Calculated properties

Within r2SCAN meta-GGA, Sc₂WO₆ in P321, No. 150 is found to have a Sc 3d PDOS per atom integrated over occupied states of 1.1, a centre of gravity of the occupied Sc 3d states with respect to the top of the valence band of -2.59 eV, a W 5d PDOS per atom integrated over occupied states of 3.0, a centre of gravity of the occupied W 5d states with respect to the top of the valence band of -4.19 eV, an O 2p PDOS per atom integrated over occupied states of 4.9 and a centre of gravity of the occupied O 2p states with respect to the top of the valence band of -2.08 eV.